formula  symmetry  system  theory  remark  result
α-cristobalite SiO<sub>2</sub>(101) surface with 4.9 single silanol groups per nm²  -  N atom (in a molecule with no bond to the surface; bonded to N and C; accepting an H bond from O) of intact adsorbed benzotriazole, adsorbed at an areal density of 0.61/nm²  r2SCAN+rVV10  -  bond length N-N 1.30 Å; bond length N-C 1.37 Å; hydrogen-bond length from H to its acceptor (accepted from O) 1.69 Å; height above the adsorbate-free surface's top heavy atom 1.6 Å
amorphous Si<sub>3</sub>N<sub>4</sub> slab terminated by NH<sub>2</sub> (4.3 nm⁻²) and NH (4.3 nm⁻²)  -  N atom (bonded to N of the surface) of reacted NF3 (split into N2 (with N from the slab, with no bond to the surface), 2 × F (on Si) and HF (with H from the slab, with no bond to the surface)), adsorbed at an areal density of 0.86/nm²  r2SCAN+rVV10  one small patch, and a learned potential made the glass; the surface is metastable, as it has a lower form; other products may be lower  bond length N-N (to the surface) 1.09 Å; height above the adsorbate-free surface's top heavy atom 0.8 Å
disilicon dinitride oxide (Si<sub>2</sub>N<sub>2</sub>O)  Cmc2<sub>1</sub>  nearest-neighbor N<sub>O</sub>–N<sub>O</sub> pair, charge state +2, C1 symmetry, close to Cs  PBEsol at r2SCAN's lattice  -  bond length N-N (at the defect) 1.274 Å
bare Rh(111) slab  -  N atom (bonded to N and C, and to Rh of the surface) of intact adsorbed benzotriazole, adsorbed at an areal density of 1.01/nm²  r2SCAN+rVV10  -  bond length N-N 1.38 Å; bond length N-C 1.38 Å; bond length N-Rh (to the surface) 2.19 Å; height above the adsorbate-free surface's top heavy atom 2.0 Å
monoclinic zirconia  P2<sub>1</sub>/c  nearest-neighbor N<sub>O</sub>–N<sub>O</sub> pair, net charge +4, oxygen site of coordination number 3, defect symmetry C1  PBEsol at r2SCAN's lattice  -  bond length N-N (at the defect) 1.127 Å
gallium nitride (GaN)  -  N<sub>i</sub>, charge state +2, C1 symmetry, close to Cs  r²SCAN  -  bond length N-N (at the defect) 1.190 Å; net spin moment 1 μB
4H-silicon carbide  -  nearest-neighbor N<sub>i</sub>–N<sub>C</sub> pair, polytype 4H, total charge Q = 0, local symmetry Cs  PBEsol at r2SCAN's lattice  -  bond length N-N (at the defect) 1.400 Å